r2SCANh predicts that In14Ga13Sb2P27 in R3 has a calculated energy band gap of 1.09 eV.
r2SCAN predicts that GdAgCd10O8S4 in P1 has an average volume per atom of 16.9 A^3/atom.
r2SCAN+U predicts that Ra2CePtO6 (10-10) in P6_3/mmc has a CO adsorption energy at a metal or metalloid cation site of -1.55 eV.
DD-r2SCANH with spin-orbit coupling predicts that AgCu2TaTe2S2 in Cmm2 has an E_g^dir − E_g (DD-r2SCANH) of 0.62 eV.
r2SCAN gives Mg2HfN3 in C2/m (remark: the magnetic order is undecided) a magnetic moment of 0.09 Bohr magnetons per atom.
r2SCAN predicts that TlAsF6 in R-3 has a single-particle level of the hole polaron measured from the VBM of 3.08 eV, an E_ST(h⁺) of 1.27 eV and a hole polaron migration barrier of 0.42 eV.
LDA predicts that Ni2GeAs (11-23) in P-6m2 (spin-unpolarized) has an E_surf of 1.45 J/m2.
HSE06 predicts that Mg6Zn14MoTe3O32 in C2 has a formation enthalpy of -1.74 eV/atom.